Calculated properties

## single In atom on freestanding pristine monolayer 1H-MoS₂
HSE06+rVV10 on r2SCAN+rVV10 geometries results
remark: the same calculation in r2SCAN+rVV10 missed its lab check
binding strength at the deepest site, measured from the isolated atom (positive if bound): 1.49 eV
transition-state energy for penetration relative to the free atom: 4.89 eV

## Ir/Co(0001) (single adatom, 3% biaxial compression)
transition-state theory on RPBE results
remark: not checked against measurements
jump rate per path along the easiest diffusion direction at 25 °C: 1.5e+10 s⁻¹
jump rate per path along the easiest diffusion direction at 100 °C: 3.9e+10 s⁻¹